Calculated properties

With r2SCAN+rVV10 with HSE06 band edges, we obtain for P42/mnm FeGa3(101) on Pa-3 RuTe2(110), fit 2 a band offset VBM(FeGa3) − VBM(RuTe2) of 0.261 eV and a band offset CBM(FeGa3) − CBM(RuTe2) of 0.481 eV.